Simulation summary

The metal atom (of those within 4 Å) whose 1s level changes most at interstitial H (charge +1) in amorphous In-Ga oxide (In:Ga = 1:2) was studied in r2SCAN ΔSCF (remark: not checked against measurements; a learned potential made the glass; some sites aren't minima in HSE06; some sites include a lasting rearrangement of the glass), where its 1-sigma scatter of the In 3d core-electron binding energy shift (ΔCEBE) across 11 sites where the atom concerned is indium equals 0.27 eV.
Within HSE06 ΔSCF on r2SCAN geometries, the metal atom (of those within 4 Å) whose 1s level changes most at an O vacancy (charge +2) in low-density amorphous InGaZnO4 (4.75 g/cm³) (remark: not checked against measurements; a learned potential made the glass; some sites aren't minima in HSE06; some sites include a lasting rearrangement of the glass) is found to have a 1-sigma scatter of the In 3d core-electron binding energy shift (ΔCEBE) across 13 sites where the atom concerned is indium of 0.31 eV.
Within LAK ΔSCF on r2SCAN geometries, the nearest metal to an H on metal at interstitial H (charge -1) in a-In-Zn-O (cation ratio In:Zn = 1:2) (remark: not checked against measurements; a learned potential made the glass; most sites probably have a lower form) is found to have a 1-sigma scatter of the In 3d core-electron binding energy shift (ΔCEBE) across 4 sites where the atom concerned is indium of 0.22 eV.
Within HSE06 ΔSCF on r2SCAN geometries, the metal atom (of those within 4 Å) whose 1s level changes most at an O vacancy (charge +2) in amorphous In-Ga-Zn oxide (In:Ga:Zn = 10:1:1) (remark: not checked against measurements; a learned potential made the glass; some sites aren't minima in HSE06; some sites include a lasting rearrangement of the glass) is found to have a 1-sigma scatter of the In 3d core-electron binding energy shift (ΔCEBE) across 26 sites where the atom concerned is indium of 0.31 eV and a 1-sigma scatter of the Zn 2p core-electron binding energy shift (ΔCEBE) across 5 sites where the atom concerned is zinc of 0.27 eV.